First-principles data

Within r²SCAN, Hf2Ga [I4/mcm] is found to have a G of 73 GPa and an E of 183 GPa.